r²SCAN+rVV10 run on amorphous Al2SiO5, reaction Si-O + H2O → Si-OH + H-O of one molecule with one Si-O bond, at one 1.66 Å bond picked as typical, with the attacked Si bonded to 4 O, and the leaving O to 1 Si and 2 Al at angles of 106° and 116° to the bond (remark: a learned potential made the glass; the attacked bond doesn't fully break) finished: calculated HOMO–LUMO gap of the product cell at Γ = 4.58 eV
PBE0-D3(BJ) on r²SCAN+rVV10 geometries run on silicon-rich amorphous SiN:H containing 13 at.% hydrogen (modeled as Si52N56H16), reaction Si-Si + HF → Si-F + H-Si of one molecule with one Si-Si bond, at one 2.44 Å bond picked for a low product, with the attacked Si bonded to 3 N and 1 Si, and the leaving Si to 3 N and 1 Si at angles of 90°, 114° and 119° to the bond (remark: the glass is a bond-switching model; the highest of 2 saddles; a higher saddle may lie on the way) finished: calculated supercell bandgap at the Γ point in the transition state = 3.97 eV